Simulation summary

Compound, Symmetry, System, Theory, Result
CaSrBiAsO6, R3, -, PET-MAD-S 1.6 (machine-learned potential), volume per atom 13 Å³ per atom
Ga₅AlP₂As₄, "R3, no. 146", uniaxial [1-100] strain of +1.2%, HSE06, lowest zone-center optical phonon frequency (negative if imaginary) 68.57 cm-1